Within HISS, the (110) surface of FePt4 (I4/m) (8.7 Å film) (remark: doubtful: the cells may be in different spin or electronic states, so their differences needn't come from the stated change) is found to have a D(E) averaged from about 0.2 eV below to about 0.2 eV above EF of 0.455 states/eV per atom, a spin polarization near EF of -40.92 % and a maximum site-projected spin moment of 3.619 μ_B. The (10-10) surface of LaIr (P63/mmc) (3.8 Å film) was studied in HSE, where its calculated energy gap equals 0.0 eV. Zn replacing Al in CaGa3Al (I4mm) (1 out of 9) was studied in r²SCAN, where its substitution energy E_sub equals -0.2 eV. Zr replacing Ti in TiPdGe (P31m) (1 out of 9) was studied in BEEF-vdW, where its D(E) averaged from about 0.4 eV below to about 0.4 eV above EF equals 0.645 states/eV per atom.